First-principles data

When polar orthorhombic (Pca21) Hf₀.₅Zr₀.₅O₂ with Y on 12.5% of the cation sites and compensating vacancies on 3.12% of the O sites ((111) film at +2% biaxial strain, one quasi-random Hf14Zr14Y4O62 cell) is calculated with r2SCAN meta-GGA (remark: not checked against measurements; the polar phase is strongly distorted), the mean high-frequency relative permittivity is 4.70.

We ran DFT-LDA on silicon-doped Hf₀.₅Zr₀.₅O₂, monoclinic P21/c polymorph, 3.12% cation-site doping (stress-free, one quasi-random Zr16Hf15SiO64 cell) (remark: not checked against measurements) and found that its mean high-frequency relative permittivity is 5.11.